formula & space group & functional & result \\
\hline
manganese carbide (Mn$_2$C) & I4/mcm & DFT-PBEsol & density of states within about 0.2 eV of the Fermi level 0.988 states/eV per atom; spin polarisation near the Fermi level -8.23 %; largest spin moment on one atom 0.286 μB \\
TiPdZnAl & F-43m & DFT-HSE06 & density of states within about 0.2 eV of the Fermi level 0.377 states/eV per atom; mean Fermi velocity 5.368 10⁵ m/s; shear modulus (Hill average) 41.49 GPa; Young's modulus (Hill average) 113.4 GPa; elastic constant C11 160.8 GPa; elastic constant C12 132.8 GPa \\
copper germanide & Pm-3m & DFT-r2SCAN & density of states within about 0.2 eV of the Fermi level 0.302 states/eV per atom; mean Fermi velocity 10.18 10⁵ m/s; Drude plasma energy (mean over directions) 8.436 eV; resistivity times mean free path, ρλ (mean over directions) 7.481 10⁻¹⁶ Ω m² \\
AlP & I4mm & DFT-HSE06 & density of states within about 0.2 eV of the Fermi level 0.215 states/eV per atom; mean Fermi velocity 7.811 10⁵ m/s \\